Computed values

## tetragonal WS₂ (space group P4₂/mnm)
DFT (PBEsol) results
calculated band-gap energy: 0.00 eV
experimental value: WS2 (phase not stated): band gap = 1.35 eV (298 K, bulk)

## monoclinic Nb₃WO₈ (space group C2/m), uniaxial [010] strain of +0.75%
DFT (PBE) results
calculated band-gap energy: 0.00 eV